Computed values

crystal & symmetry & system & functional & atomic volume [Å³ per atom] \\
\hline
SrAl$_{2}$Si$_{2}$ & P$\bar{3}$m1 & - & SCAN & 22.5 \\
CoPd & R$\bar{3}$m & +0.75% biaxial strain parallel to (10$\bar{1}$0) & PBE & 13.5 \\
Ru$_{3}$RhCo$_{2}$Al$_{6}$ & Cmmm & +1.6% biaxial strain parallel to (001) & PBEsol & 12.9 \\
Al$_{2}$TeSe & R3m & - & CHGNet 0.3.0+D3(BJ) (machine-learned potential) & 25.8 \\